DFT results

Compound & Symmetry & Case & Method & Result \\
\hline
monoclinic Ba$_{2}$TiO$_{4}$ & - & temperature: 300 & HSE06 & highest principal lattice thermal conductivity at 300 K from the Peierls–Boltzmann equation with the HSE06 hybrid functional 1.29 W m-1 K-1; isotropic average of κ$_{l}$ at 300 K in the absence of isotopic disorder (HSE06 Boltzmann transport calculation) 1.08 W m-1 K-1; relative weight of the four-phonon channel in the scattering of phonons that carry heat, from HSE06-based Boltzmann transport at 300 K 16.3 %; MFP below which phonons contribute 50% of κ$_{lat}$ at 300 K (HSE06, BTE) 10.0 nm; κ$_{lat}$ (a axis, 300 K, HSE06 BTE) 1.00 W m-1 K-1; κ$_{ph}$,b (300 K, HSE06 BTE) 1.29 W m-1 K-1 \\
ZnCo$_{2}$O$_{4}$ & Fd$\bar{3}$m, #227 & - & DD-r2SCANH with spin-orbit coupling & offset of the lowest direct gap above the band gap computed with DD-r²SCANH 0.04 eV \\